Calculated properties

| crystal | space group | system | method | remark | (2-/0) charge transition level above the VBM [eV] | (2-/0) charge transition level below the CBM [eV] |
|---|---|---|---|---|---|---|
| 4H-SiC | P63mc | interstitial O | r2SCAN with HSE06 band edges | a lower state may be missing; the host's gap may be too narrow | 2.48 | 0.66 |